Computed values

rev-vdW-DF2 gives the elementary step Al(CH3)Cl* → Al(CH3)* + Cl* on the Al/Cu-terminated η2-CuAl(001) surface, with cell axes ordered b < c < a a transition-state Al–Cl bond length for the bond being broken of 3.13 Å, an imaginary frequency of the transition state (magnitude, rigid slab) of 64 cm⁻¹ and a zero-point energy contribution to the forward activation barrier of -0.02 eV. rev-vdW-DF2 predicts that the reaction AlH(CH3)2Cl* → AlH(CH3)2* + Cl* on Al/Cu-terminated θ-CuAl2(101) has a transition-state Al–Cl bond length for the bond being broken of 3.06 Å, an imaginary frequency of the transition state (magnitude, rigid slab) of 84 cm⁻¹, a Bader charge on the adsorbate in the transition state (net) of -0.77 e and a zero-point energy contribution to the forward activation barrier of 0.00 eV. rev-vdW-DF2 predicts that Al(N(CH3)2)Cl* → Al(N(CH3)2)* + Cl* on Al-terminated Ni2Al3(10-11) has a transition-state Al–Cl bond length for the bond being broken of 2.77 Å, an imaginary frequency of the transition state (magnitude, rigid slab) of 34 cm⁻¹, a Bader charge on the adsorbate in the transition state (net) of -1.25 e and a zero-point energy contribution to the forward activation barrier of -0.03 eV. rev-vdW-DF2 gives AlCl3* → AlCl2* + Cl* on Al/Ni-terminated NiAl(110) with 1.2 iPr-amd per nm² (1.64 nm² cell, iPr-amd: N,N'-diisopropylacetamidinate) (remark: the barrier may be too high, as the path starts above the reactants' lowest state) a transition-state Al–Cl bond length for the bond being broken of 2.70 Å, an imaginary frequency of the transition state (magnitude, rigid slab) of 64 cm⁻¹, a Bader charge on the adsorbate in the transition state (net) of -0.41 e and a zero-point energy contribution to the forward activation barrier of -0.01 eV.